Computed values

Crystal	Space group	System	Theory	Remark	Specific surface energy [J m-2]	expt.
(11-20) rhombohedral InGaS3 surface	R3c	t_film = 12.7 Å	PBEsol	-	0.34	-
(110) tetragonal WGeSi surface	I4mm	t_film = 11.5 Å	MACE-MPA-0 (machine-learned potential)	-	1.50	-
(111) cubic Ru2P surface	Fm-3m	t_film = 15.8 Å	r2SCAN	-	1.88	-
(110) body-centered cubic Li surface	-	t_film = 14.6 Å	BLYP	-	0.33	-
(001) monoclinic CoPdSi2 surface	P21	t_film = 13.8 Å	PBEsol	-	1.48	-
(110) cubic CoTi surface	Pm-3m	t_film = 6.2 Å	LDA	doubtful	2.15	-
CoPtSi4	R-3m	(11-20) surface, 7.8 Å film	PBE	-	1.34	-
(010) monoclinic Ta5NbC6 surface	C2/m	t_film = 9.5 Å	PBE	-	3.25	-
NiW	P4/mmm	(110) surface, 9.4 Å film	PBE	doubtful: it includes the strain energy of another functional's geometry	2.81	-
(001) rock-salt NbC surface	-	t_film = 13.4 Å	SevenNet-l3i5 (machine-learned potential)	-	1.57	NbC (Fm-3m): mean surface energy 2.35 J/m²
(001) tetragonal Hf3CN2 surface	I4/mmm	t_film = 20.7 Å	PET-OMAD-S (machine-learned potential)	-	1.23	-
(100) orthorhombic PdNiGe2 surface	Pmn21	t_film = 7.0 Å	r2SCAN	doubtful: it includes the strain energy of another functional's geometry	1.36	-